cubic Y2O3 [Ia-3], interstitial O, charge +2 by r²SCAN (remark: such values missed their lab check, which had only other elements) => ΔE_B(Y 3d) w.r.t. perfect bulk (initial-state approx., 1 atom, 2.3 Å from defect center) 0.75 eV, ΔE_B(Y 3d) w.r.t. perfect bulk (initial-state approx., 1 atom, 2.5 Å from defect center) 0.81 eV, ΔE_B(Y 3d) w.r.t. perfect bulk (initial-state approx., 1 atom, 2.9 Å from defect center) 0.75 eV, ΔE_B(Y 3d) w.r.t. perfect bulk (initial-state approx., 1 atom, 3.4 Å from defect center) 0.58 eV, initial-state Y 3d core-level binding-energy shift relative to the perfect crystal (single atom 3.6 Å from the defect center, lower value of the 2 inequivalent sites at that distance) 0.52 eV, initial-state ΔE_B(Y 3d) w.r.t. perfect crystal (one atom at r = 3.6 Å from defect center, higher-valued of 2 site types at this r) 0.63 eV